At the rev-vdW-DF2//r²SCAN+rVV10 level, the reaction Ru(EtCp)2 → C14H17Ru* + H* (by C-H scission; Ru(EtCp)2 = bis(ethylcyclopentadienyl)ruthenium) at a full inhibitor layer of chlorotrimethylsilane (bound by SiMe3Cl → SiC3H8Cl* + ½ H2; 1.9 per nm²), less one molecule per cell, on Ru (0001), bare (A = 1.57 nm² per cell) (remark: not checked against measurements; the inhibitors move aside, over an unknown barrier; the reference layer relaxed to a lower form) shows a reaction energy from the separated reactants to the adsorbed products of -1.31 eV.